DFT (LDA) gives Pd₅Pt₇Al₄ (Amm2) (remark: doubtful: it includes the strain energy of another functional's geometry) an alloy formation enthalpy from the P4/mbm parent compounds Pt₃Al and Pd₃Al of -7.088 meV atom⁻¹.